[r2SCAN+DMFT at 600 K with a fixed double counting, paramagnetic, with an assumed rate for phonons] cubic Ti₄Ta₄Fe₁₅Si₉ (F4̄3m, cubic), double counting: fixed, bands: r2scan, kelvin: 600: resistivity at 600 K by DMFT = 322 μΩ cm
[r2SCAN+DMFT at 600 K with a fixed double counting, paramagnetic, with an assumed rate for phonons] hexagonal CoRu₃ (P6̄m2, hexagonal) (remark: with mostly assumed scattering): resistivity at 600 K by DMFT = 18 μΩ cm
[r2SCAN+DMFT at 600 K with a fixed double counting, paramagnetic, with an assumed rate for phonons] rhombohedral ThMnFe₃P₁₂ (R3̄, rhombohedral), double counting: fixed, bands: r2scan, kelvin: 600 (remark: with mostly assumed scattering): resistivity at 600 K by DMFT = 491 μΩ cm
[r2SCAN+DMFT at 600 K with a fixed double counting, paramagnetic, with an assumed rate for phonons] tetragonal CuZnFe₂S₄ (I4̄2m, tetragonal), double counting: fixed, bands: r2scan, kelvin: 600: resistivity at 600 K by DMFT = 299 μΩ cm, paramagnet's Seebeck coefficient at 600 K by DMFT = 3 μV/K
[r2SCAN+DMFT at 600 K with a fixed double counting, paramagnetic, with an assumed rate for phonons] orthorhombic FeTe (iron telluride) (Cmme, orthorhombic), double counting: fixed, bands: r2scan, kelvin: 600: resistivity at 600 K by DMFT = 510 μΩ cm
[r2SCAN+DMFT at 600 K with a fixed double counting, paramagnetic, with an assumed rate for phonons] tetragonal Ni₄Pd₅ (I4/mmm, tetragonal), double counting: fixed, bands: r2scan, kelvin: 600 (remark: with mostly assumed scattering): resistivity at 600 K by DMFT = 27 μΩ cm
[r2SCAN+DMFT at 600 K with a fixed double counting, paramagnetic, with an assumed rate for phonons] tetragonal Mg₂MnAu₃Sb₃ (I4̄m2, tetragonal): resistivity at 600 K by DMFT = 344 μΩ cm
[r2SCAN+DMFT at 600 K with a fixed double counting, paramagnetic, with an assumed rate for phonons] rhombohedral Mn₅Fe₂H₁₂ (R3, rhombohedral), double counting: fixed, bands: r2scan, kelvin: 600: resistivity at 600 K by DMFT = 648 μΩ cm, paramagnet's Seebeck coefficient at 600 K by DMFT = -78 μV/K
[r2SCAN+DMFT at 600 K with a fixed double counting, paramagnetic, with an assumed rate for phonons] tetragonal Cr₂Mn₃As₃ (I4/mmm, tetragonal), double counting: fixed, bands: r2scan, kelvin: 600: resistivity at 600 K by DMFT = 236 μΩ cm, paramagnet's Seebeck coefficient at 600 K by DMFT = -11 μV/K
[r2SCAN+DMFT at 600 K, paramagnetic, with an assumed rate for phonons] rhombohedral Ni₁₂O₁₃ (R3̄, rhombohedral), double counting: following, bands: r2scan, kelvin: 600: resistivity at 600 K by DMFT = 366 μΩ cm, Seebeck coefficient at 600 K by DMFT = 55 μV/K
[r2SCAN+DMFT at 600 K, paramagnetic, with an assumed rate for phonons] orthorhombic NaLaRh₂O₆ (Pmn2₁, orthorhombic), double counting: following, bands: r2scan, kelvin: 600 (remark: with mostly assumed scattering): resistivity at 600 K by DMFT = 228 μΩ cm
[r2SCAN+DMFT at 600 K with a fixed double counting, paramagnetic, with an assumed rate for phonons] Mn3Bi (Cmcm), double counting: fixed, bands: r2scan, kelvin: 600: resistivity at 600 K by DMFT = 200 μΩ cm, paramagnet's Seebeck coefficient at 600 K by DMFT = 0.0 μV/K
[r2SCAN+DMFT at 600 K with a fixed double counting, paramagnetic, with an assumed rate for phonons] tetragonal MnNiAl₄ (I4₁/amd, tetragonal), double counting: fixed, bands: r2scan, kelvin: 600: resistivity at 600 K by DMFT = 219 μΩ cm
[r2SCAN+DMFT at 600 K with a fixed double counting, paramagnetic, with an assumed rate for phonons] tetragonal MnAg₂ (I4/mmm, tetragonal): resistivity at 600 K by DMFT = 106 μΩ cm, Seebeck coefficient at 600 K by DMFT = 50 μV/K
[r2SCAN+DMFT at 600 K with a fixed double counting, paramagnetic, with an assumed rate for phonons] hexagonal Ti₃Mn₃GaGe₂ (P6̄2m, hexagonal), double counting: fixed, bands: r2scan, kelvin: 600: resistivity at 600 K by DMFT = 188 μΩ cm, Seebeck coefficient at 600 K by DMFT = 0.0 μV/K
[r2SCAN+DMFT at 600 K with a fixed double counting, paramagnetic, with an assumed rate for phonons] tetragonal ScMnPd₂Sb₂ (P4̄m2, tetragonal), double counting: fixed, bands: r2scan, kelvin: 600: resistivity at 600 K by DMFT = 157 μΩ cm, Seebeck coefficient at 600 K by DMFT = 10 μV/K